Computed values

- monoclinic HfO2 (space group P21/c), La on Hf's site next to Nb on Hf's site, charge -1, spin 1/2, about C1 symmetry, nucleus: O with 1 Nb at 2.04 Å and 2 Hf at 2.07 to 2.12 Å, 2.04 Å from the atom with the most spin: r2SCAN on HSE06 geometries (remark: in a test radical the isotropic part was over 25% off the all-electron value) isotropic ¹⁷O hyperfine coupling a -0.63 MHz, axial ¹⁷O hyperfine coupling b (A∥ = a + 2b) -3.68 MHz